Computed values

[HSE06] Rh4Ni5, (100) film, about 8 Å thick ({110} on the underlying cubic axes), with Co for the outermost Ni: calculated band gap = 0.00 eV
[LDA+U] monoclinic BaV₃O₈ [P2₁/m]: max. atomic spin moment ms = 0.973 Bohr magnetons
[PBEsol] monoclinic In₆NP₃As₂ [Pm], Pb at the In position (site 2 of 6), 1/12 substitution: substitution energy E_sub = 0.98 eV
[r2SCAN] tetragonal ScTa₂Ga₄ [I4/mmm]: DOS within ~0.2 eV of EF = 0.346 states/eV per atom
[HSE06] stannite Cu₂ZnSiTe₄, Au at the Zn position, 1/4 substitution: calculated widest band gap in the vicinity of the Fermi level = 0.856 eV, calculated ε(lowest unoccupied) − ε(highest occupied) = 0.000 eV; vs experimental value: undoped Cu2ZnSiTe4 (stannite, I-42m): band gap 1.47 eV (300 K, direct)
[PET-MAD-S 1.6 (machine-learned potential)] orthorhombic MgY₂S₄ [Cmc2₁], neutral S interstitial, 42-atom supercell, referenced to the pure elements: E_f = 1.57 eV
[r²SCAN+rVV10] beta1-Cu₃Al, Ir at the Al position, 1/8 substitution: substitution energy E_sub = 1.31 eV
[optPBE-vdW] RuB [I41md], (110) surface, 7.0 Å film: DOS within ~0.2 eV of EF = 0.788 states/eV per atom
[PBEsol] Sn2Ag3AuIn2Bi2 [P3m1]: E_form = 0.12 eV/atom
[r²SCAN+SOC] HfTi2Al4 [I4/mmm]: E_form = -0.44 eV/atom
[HSE06] tetragonal Cd₄HgSe₅(100) surface [I4̄m2], 4.3 Å thick film: electron affinity = 3.70 eV
[LDA] YMnFeSi2 [I-4m2], (100) surface, 5.8 Å film: calculated band gap = 0.00 eV